Task: estimate the LDA result for TiPdNiGa intermetallic (F-43m, #216).
Answer: density of states within about 0.2 eV of the Fermi level 0.813 states/eV per atom and mean Fermi velocity 2.839 10⁵ m/s

Task: estimate the HSE12s result for TaRh intermetallic (P4/nmm, #129).
Answer: volume 15.9 Å³ per atom

Task: estimate the r²SCAN+D3(BJ) result for ordered InSbSe0.5S0.5Te2 (Cm, #8) (remark: doubtful: the gap is so narrow that the bands may be inverted).
Answer: hole mass (harmonic mean over directions) 0.550 m_e

Task: estimate the r²SCAN result for CsGaSe2 (cesium gallium selenide) (C2/c, #15).
Answer: hole mass (harmonic mean over directions) 1.539 m_e